| crystal | space group | theory | remark | result |
|---|---|---|---|---|
| AgZnGaAl2 | I4mm, No. 107 | DFT-LDA | doubtful: it includes the strain energy of another functional's geometry | ΔEf 0.12 eV/atom |
| ordered Ba0.5Sr0.5GaSn | P4mm, No. 99 | SevenNet-0 (machine-learned potential) | - | arithmetic mean of the Voigt and Reuss shear moduli 4.71 GPa; Young's modulus E in the Hill approximation 13.49 GPa; single-crystal elastic constant C11 35.57 GPa; single-crystal elastic constant C12 31.14 GPa; single-crystal elastic constant C13 27.74 GPa; single-crystal elastic constant C33 55.64 GPa |